r2SCAN gives AgCu2AsO4 (I-42m) a density ρ of 6.196 g/cm^3, an average distance from each atom to its closest neighbor of 1.899 angstrom, an a of 5.181 angstrom, a c-axis length of 7.465 angstrom and a mean distance d_avg of the 4 nearest atoms from the O site of 2.087 angstrom.

WC predicts that GaAl5SbAs5 (#156) ((0001) biaxial strain, ε = -1.5%) has an energy difference ΔE with respect to the unstrained lattice of 5.324 meV per atom and a mean in-plane stress (negative in compression) of -2.393 GPa.

MACE-MPA-0 (machine-learned potential) predicts that CoNiAu2Sn8 (#139) has a G_VRH of 19.47 GPa, a VRH-averaged elastic modulus E of 53.78 GPa, a maximum zone-centre phonon frequency ω_max of the modelled cell of 157.8 cm⁻¹, a ΔH_mix relative to CoAuSn4 (P4/mmm) and NiAuSn4 (P4/mmm) of 0.890 meV per atom, a Poisson's ratio (Hill) of 0.381 and a polycrystalline longitudinal elastic wave velocity vl of 3.425 km s⁻¹.

r²SCAN+SOC gives TiCu2Ga (#216) a ΔHf of -0.21 eV/atom.

PBEsol gives Co3IrSb4TeSe3 (R3) a C33 of 209.4 GPa, a C44 of 93.47 GPa, a maximum zone-centre phonon frequency ω_max of the modelled cell of 275.5 cm⁻¹, a ΔH_mix relative to Ir4Sb4TeSe3 (R3) and Co4Sb4TeSe3 (R3) of -2.281 meV per atom, a Poisson's ratio (Hill) of 0.228 and a polycrystalline longitudinal elastic wave velocity vl of 5.093 km s⁻¹.

PBEsol+DMFT predicts that Ni3Al2Bi (P-6m2) has a maximum PM-phase persistent d-shell moment of 0.053 μ_B, a max. instantaneous d moment of 0.956 μ_B and an effective mass enhancement of 1.218.

AM05 predicts that CaNi2Zn2 (#139) has a ΔHf of -0.16 eV/atom.

DD-RSH-CAM gives cubic thorium dioxide (at 3 GPa) a calculated Eg (direct) of 7.484 eV. In experiments on ThO2 (Fm-3m) at ambient pressure, the band gap is 5.5 eV (approximate).